Computed values

Formula	Space group	Theory	Permittivity at 633 nm (ε1)	Permittivity at 633 nm (ε2)
monoclinic Ta5W	C2/m, monoclinic	r²SCAN	-1.1	12
monoclinic CuAg6	C2/m, monoclinic	r²SCAN	-16	1.4
BaAu2Sn4	P42/mnm	r²SCAN	-14	28
hexagonal Y3IrPdAgIn3	P-6, hexagonal	r²SCAN	-1.1	20
hexagonal ordered Ba0.5Ca0.5Pt	P-6m2, hexagonal	r²SCAN	1.8	5.7
hexagonal SrIn3	P63/mmc, hexagonal	r²SCAN	-17	18
Rh6Al2B	Fm-3m	r²SCAN	-1.3	33
orthorhombic MgAuZn4	Cmcm, orthorhombic	r²SCAN	-24	22
tetragonal HfPdPtCu	I-4m2, tetragonal	r²SCAN	5.0	24
tetragonal Ti2NbAlC	P4/mmm, tetragonal	r²SCAN	12	15
monoclinic Pd3InAl	P21/m, monoclinic	r²SCAN	-7.0	12
tetragonal SrPt2Ga2	P4/nmm, tetragonal	r²SCAN	-9.4	15
Y2CuAl	Fm-3m	r²SCAN	-0.67	17
tetragonal CaAg8Al4	I4/mmm, tetragonal	r²SCAN	-13	17
monoclinic CaIrZnGa	C2/m, monoclinic	r²SCAN	-2.9	16
tetragonal ScNi4As2	P42/mnm, tetragonal	r²SCAN	-1.2	13
tetragonal Hf2Ir2Sn	P4/mbm, tetragonal	r²SCAN	-0.32	19
tetragonal NiPt2Zn3	P4/mmm, tetragonal	r²SCAN	-7.1	15
orthorhombic Hg3SeS2	Cmc21, orthorhombic	r²SCAN+rVV10	8.4	3.2
rhombohedral SrCa2N	R-3m, rhombohedral	r²SCAN+rVV10	-2.6	6.2
monoclinic Ba2AgSb2	C2/m, monoclinic	r²SCAN+rVV10	13	15
antiperovskite La3SnN	-	r²SCAN+rVV10	4.2	14
tetragonal Ti3TaIr12	P4/mmm, tetragonal	r²SCAN	29	32
tetragonal CaCu4Ga8	I4/mmm, tetragonal	r²SCAN	-24	34